Simulation summary

ScCoGe, film with its surfaces parallel to the (101̄0) planes, about 11 Å thick (on the ordered crystal's own axes), with Y for the outermost Sc | r²SCAN | DOS within ~0.2 eV of EF: 0.773 states/eV per atom
TaCo₅ (Cmmm), (100) surface, 5.3 Å film | r²SCAN | DOS within ~0.2 eV of EF: 0.765 states/eV per atom | electron spin polarization in an energy window around EF: -29.90 % | largest on-site spin moment: 1.981 Bohr magnetons
BaAu₃Ge (I4mm), (100) surface, 4.7 Å film | r²SCAN | DOS within ~0.2 eV of EF: 0.595 states/eV per atom
MgZrRh (Pnma), (001) surface, 12.2 Å film | r2SCAN+SOC | DOS within ~0.2 eV of EF: 0.674 states/eV per atom
V₆Fe₇ (R3̄m), (101̄1) surface, 7.8 Å film | r2SCAN+rVV10 (remark: doubtful) | DOS within ~0.2 eV of EF: 0.811 states/eV per atom | electron spin polarization in an energy window around EF: -6.26 % | largest on-site spin moment: 3.221 Bohr magnetons
Co₄Pd₂Ni (R3m), (112̄0) surface, 5.1 Å film | r²SCAN | DOS within ~0.2 eV of EF: 0.755 states/eV per atom | electron spin polarization in an energy window around EF: -50.70 % | largest on-site spin moment: 2.188 Bohr magnetons
Ca₄La (R3̄m), (112̄0) surface, 3.8 Å film | HSE | DOS within ~0.2 eV of EF: 1.300 states/eV per atom
La2Pd4InAl (P-3m1) | GGA-PBEsol | DOS within ~0.2 eV of EF: 0.509 states/eV per atom | GH: 34.55 GPa | Hill Young's modulus EH: 92.51 GPa | elastic modulus C11: 155.8 GPa | elastic modulus C12: 89.45 GPa | elastic modulus C13: 64.96 GPa
SrAgCu₂Sb₂ (P3̄m1) | GGA-PBEsol | DOS within ~0.2 eV of EF: 0.454 states/eV per atom | GH: 17.02 GPa | Hill Young's modulus EH: 46.88 GPa | elastic modulus C11: 122.5 GPa | elastic modulus C12: 62.88 GPa | elastic modulus C13: 41.15 GPa
Sr₄Ca₃Zn₂ (C2/m), (010) surface, 8.5 Å film | r²SCAN | DOS within ~0.2 eV of EF: 1.182 states/eV per atom
Sc₅Ru₄Pt (P4/mmm), (101) surface, 12.5 Å film | r²SCAN | DOS within ~0.2 eV of EF: 0.683 states/eV per atom
Nb₇Mo (I4/mmm), (100) surface, 11.5 Å film | SG4 | DOS within ~0.2 eV of EF: 1.155 states/eV per atom
Ca₂LaN₂ (R3̄m), (112̄0) surface, 5.5 Å film | TASK | DOS within ~0.2 eV of EF: 0.277 states/eV per atom
Au2CuZn4 (R-3m) | GGA-PBEsol | DOS within ~0.2 eV of EF: 0.269 states/eV per atom
CaPdZnGa (R3m), (11-20) surface, 4.3 Å film | HSE (remark: doubtful) | DOS within ~0.2 eV of EF: 0.441 states/eV per atom
Hf₆MoAl (I4/mmm), (100) surface, 4.5 Å film | GGA-PBEsol | DOS within ~0.2 eV of EF: 1.068 states/eV per atom